Calculated properties

HSE06 + one-dimensional multiphonon theory predicts that the vacancy–oxygen complex (V_{Si}–O_{i}) in 4H-silicon carbide (hexagonal Si site, spin moment 1 μB in charge state +1 and 0 μB in charge state 0) (remark: the same atoms are lower as another defect; the spin is unsure; may be a broken-symmetry spin state; the carrier changes its orbital on the way; such values missed their lab check badly, and real capture can be far faster) has a direct multiphonon hole capture cross-section at 300 K, charge state 0 of 1e-15 cm², a direct multiphonon hole capture cross-section at 150 K, charge state 0 of 1.4e-15 cm², a direct multiphonon hole capture cross-section at 450 K, charge state 0 of 8.8e-16 cm², a direct multiphonon rate coefficient for hole capture at T = 300 K into the defect with initial charge q = 0 of 9.2e-09 cm³/s and an activation energy of the hole capture cross section near 300 K for charge state 0 of -0.01 eV.
HSE06 + one-dimensional multiphonon theory predicts that Zr on C's site in C [Fd-3m] (net spin 0 μB at charge 0 and 1 μB at charge -1) (remark: such values missed their lab check badly, and real capture can be far faster) has an electron-capture cross section of the 0 charge state at 300 K, direct multiphonon process of 1.6e-15 cm², an electron-capture cross section of the 0 charge state at 150 K, direct multiphonon process of 1.3e-15 cm², an electron-capture cross section of the 0 charge state at 450 K, direct multiphonon process of 1.5e-15 cm², an electron capture coefficient C_n at 300 K by direct multiphonon capture, initial charge state 0 of 2.7e-08 cm³/s and an activation energy of the electron capture cross-section near 300 K, charge state 0 of 0.00 eV.
HSE06 + one-dimensional multiphonon theory gives W on Hf's site next to a vacancy of Hf in monoclinic HfO2 [P21/c] (net spin 2 μB at charge +2 and 1 μB at charge +1) (remark: the same atoms are lower as another defect; the pair isn't bound at some charges; the host also self-traps holes; from an extrapolated curve; such values missed their lab check badly, and real capture can be far faster) a direct multiphonon hole capture cross-section at 300 K, charge state +1 of 2.2e-18 cm², a direct multiphonon hole capture cross-section at 150 K, charge state +1 of 1.7e-19 cm², a direct multiphonon hole capture cross-section at 450 K, charge state +1 of 7.2e-18 cm², a direct multiphonon rate coefficient for hole capture at T = 300 K into the defect with initial charge q = +1 of 1.4e-11 cm³/s and an activation energy of the hole capture cross section near 300 K for charge state +1 of 0.08 eV.
r2SCAN + one-dimensional multiphonon theory with HSE06 coupling predicts that an iron-on-boron substitution in c-boron nitride (spin state with total moment 0 μB for defect charge +1 and 1 μB for defect charge 0, metastable form of the defect at charge 0) (remark: other routes probably dominate; such values missed their lab check badly, and real capture can be far faster) has a direct multiphonon hole capture cross-section at 300 K, charge state 0 of 1.5e-19 cm².
HISS + one-dimensional multiphonon theory with HSE06 coupling predicts that the zinc–carbon complex (Zn_{Si}–C_{i}) in diamond cubic silicon [Fd-3m, No. 227] (spin magnetic moments of 1 and 0 μB in charge states +1 and 0, respectively) (remark: it has rearranged away from the named sites; the same atoms are lower as another defect; such values missed their lab check badly, and real capture can be far faster) has a direct multiphonon hole capture cross-section at 300 K, charge state 0 of 3.9e-18 cm².
HSE06 + one-dimensional multiphonon theory gives the copper–vacancy complex (Cu_{Zn}–V_{Zn}) in zincite (zinc oxide) (spin magnetic moments of 4 and 3 μB in charge states +1 and 0, respectively) (remark: the spin is unsure; the carrier changes its orbital on the way; near or past the s-wave limit, so it only shows fast capture; such values missed their lab check badly, and real capture can be far faster) a direct multiphonon hole capture cross-section at 300 K, charge state 0 of 2.4e-14 cm², a direct multiphonon hole capture cross-section at 150 K, charge state 0 of 3.7e-14 cm², a direct multiphonon hole capture cross-section at 450 K, charge state 0 of 1.9e-14 cm², a direct multiphonon rate coefficient for hole capture at T = 300 K into the defect with initial charge q = 0 of 2.2e-07 cm³/s and an activation energy of the hole capture cross section near 300 K for charge state 0 of -0.02 eV.
DD-r2SCAN + one-dimensional multiphonon theory with HSE06 coupling gives the aluminum–oxygen complex (Al_{Ga}–O_{i}) in IGZO [P2/m, No. 10] (cation-ordered structure, total magnetic moment 1 μB for q = -1 and 0 μB for q = -2, metastable configuration at q = -2) (remark: one charge is never the lowest (negative U); the pair isn't bound at some charges; one vibration describes it poorly; such values missed their lab check badly, and real capture can be far faster) an electron-capture cross section of the -1 charge state at 300 K, direct multiphonon process of 1.4e-18 cm².
HISS + one-dimensional multiphonon theory with HSE06 coupling predicts that interstitial nitrogen in monoclinic zirconia (spin state with total moment 1 μB for defect charge 0 and 0 μB for defect charge -1, metastable form of the defect at charge 0) (remark: one charge is never the lowest (negative U); the host also self-traps holes; other routes probably dominate; depends on where the coupling is taken; such values missed their lab check badly, and real capture can be far faster) has a direct multiphonon hole capture cross-section at 300 K, charge state -1 of 5.4e-18 cm².
HSE06 + one-dimensional multiphonon theory predicts that Ag on Al's site in α-Al2O3 [R-3c] (net spin 2 μB at charge 0 and 1 μB at charge -1) (remark: the carrier changes its orbital on the way; other routes probably dominate; depends on where the coupling is taken; such values missed their lab check badly, and real capture can be far faster) has a direct multiphonon hole capture cross-section at 300 K, charge state -1 of 1e-22 cm², a direct multiphonon hole capture cross-section at 150 K, charge state -1 of 6.2e-23 cm², a direct multiphonon hole capture cross-section at 450 K, charge state -1 of 3.2e-22 cm², a direct multiphonon rate coefficient for hole capture at T = 300 K into the defect with initial charge q = -1 of 8.2e-16 cm³/s and an activation energy of the hole capture cross section near 300 K for charge state -1 of 0.05 eV.
HSE06 + one-dimensional multiphonon theory gives a tellurium-on-oxygen substitution in c-indium oxide (spin magnetic moments of 1 and 0 μB in charge states +5 and +4, respectively) (remark: one charge is never the lowest (negative U); it has rearranged away from the named sites; an unsure charge correction; from an extrapolated curve; other routes probably dominate; depends on where the coupling is taken; such values missed their lab check badly, and real capture can be far faster) an electron-capture cross section of the +5 charge state at 300 K, direct multiphonon process of 3.2e-17 cm², an electron-capture cross section of the +5 charge state at 150 K, direct multiphonon process of 5.3e-18 cm², an electron-capture cross section of the +5 charge state at 450 K, direct multiphonon process of 1.4e-16 cm², an electron capture coefficient C_n at 300 K by direct multiphonon capture, initial charge state +5 of 7.9e-10 cm³/s and an activation energy of the electron capture cross-section near 300 K, charge state +5 of 0.09 eV.
r2SCAN + one-dimensional multiphonon theory with HSE06 coupling predicts that a silver-on-silicon substitution in zinc-blende Si0.5Ge0.5 [F-43m, No. 216] (ordered alloy, total magnetic moment 1 μB for q = 0 and 2 μB for q = -1) (remark: the spin is unsure; the carrier changes its orbital on the way; such values missed their lab check badly, and real capture can be far faster) has an electron-capture cross section of the 0 charge state at 300 K, direct multiphonon process of 3.4e-23 cm².
HSE06 + one-dimensional multiphonon theory predicts that the arsenic–fluorine complex (As_{N}–F_{N}) in wurtzite gallium nitride (spin magnetic moments of 1 and 0 μB in charge states +1 and 0, respectively) (remark: one charge is never the lowest (negative U); from an extrapolated curve; such values missed their lab check badly, and real capture can be far faster) has a direct multiphonon hole capture cross-section at 300 K, charge state 0 of 1.2e-18 cm², a direct multiphonon hole capture cross-section at 150 K, charge state 0 of 4e-19 cm², a direct multiphonon hole capture cross-section at 450 K, charge state 0 of 3.8e-18 cm², a direct multiphonon rate coefficient for hole capture at T = 300 K into the defect with initial charge q = 0 of 1.2e-11 cm³/s and an activation energy of the hole capture cross section near 300 K for charge state 0 of 0.06 eV.
HSE06 + one-dimensional multiphonon theory predicts that a palladium-on-aluminum substitution in wurtzite aluminum nitride [P63mc, No. 186] (spin magnetic moments of 3 and 2 μB in charge states 0 and -1, respectively) (remark: other routes probably dominate; such values missed their lab check badly, and real capture can be far faster) has a direct multiphonon hole capture cross-section at 300 K, charge state -1 of 2.2e-24 cm², a direct multiphonon hole capture cross-section at 150 K, charge state -1 of 1.9e-24 cm², a direct multiphonon hole capture cross-section at 450 K, charge state -1 of 5.9e-24 cm², a direct multiphonon rate coefficient for hole capture at T = 300 K into the defect with initial charge q = -1 of 2e-17 cm³/s and an activation energy of the hole capture cross section near 300 K for charge state -1 of 0.04 eV.
DD-r2SCAN + one-dimensional multiphonon theory with HSE06 coupling gives vanadium (V, which isn't a vacancy) on Hf's site in HfSiO4 [I41/amd] (net spin 2 μB at charge -1 and 3 μB at charge -2) (remark: from an extrapolated curve; the repulsion is overstated; such values missed their lab check badly, and real capture can be far faster) an electron-capture cross section of the -1 charge state at 300 K, direct multiphonon process of 2.8e-24 cm².
HISS + one-dimensional multiphonon theory with HSE06 coupling predicts that a nickel-on-titanium substitution in rutile titanium dioxide (spin magnetic moments of 2 and 1 μB in charge states +2 and +1, respectively) (remark: the same atoms are lower as another defect; the spin is unsure; one charge is never the lowest (negative U); depends on the cell's size; the host also self-traps holes; such values missed their lab check badly, and real capture can be far faster) has a direct multiphonon hole capture cross-section at 300 K, charge state +1 of 7.6e-15 cm².
HSE06 + one-dimensional multiphonon theory gives the zirconium–lithium complex (Zr_{Si}–Li_{i}) in alpha-quartz silica [P3221, No. 154] (spin magnetic moments of 0 and 1 μB in charge states +1 and 0, respectively) (remark: from an extrapolated curve; near or past the s-wave limit, so it only shows fast capture; depends on where the coupling is taken; such values missed their lab check badly, and real capture can be far faster) an electron-capture cross section of the +1 charge state at 300 K, direct multiphonon process of 4.9e-13 cm², an electron-capture cross section of the +1 charge state at 150 K, direct multiphonon process of 8.2e-13 cm², an electron-capture cross section of the +1 charge state at 450 K, direct multiphonon process of 3.8e-13 cm², an electron capture coefficient C_n at 300 K by direct multiphonon capture, initial charge state +1 of 8.2e-06 cm³/s and an activation energy of the electron capture cross-section near 300 K, charge state +1 of -0.02 eV.